First-principles data

niobium nitride (Nb5N4) (space group #1) by r2SCAN → volume per atom 12 Å³/atom
ZnSiSb2 (space group I-42d), no spin by r2SCAN+rVV10 → volume per atom 27 Å³/atom